With r²SCAN+rVV10, we obtain for an O atom (in ClOS; bonded to S, and to Zr of the surface) of reacted SOCl2 (split into ClOS (on O and Zr) and Cl (on Zr)) on clean m-ZrO2(-111) (adsorbed at an areal density of 0.75/nm²) (remark: other products may be lower) an O–S bond length of 1.46 angstrom, a r(O_ads–Zr_surf) of 2.43 angstrom and a vertical offset Δz from the highest non-H atom of the pre-adsorption surface of 1.0 angstrom.